crystal & case & theory & remark & infrared intensity (per cell, field normal to the surface) [km/mol] \\
\hline
α-cristobalite SiO2(101) with 4.9 single silanols per nm² & band of the antisymmetric B-Cl stretch of Cl bonded to B (mixed with the skeletal bend at B bonded to two Cl and O; one mode per cell) at the reacting site after the step O-H* + BCl3 → O-BCl2* + HCl, 1.6 nm² cell & rev-vdW-DF2 & not checked against measurements; the product may have lower forms & 35 \\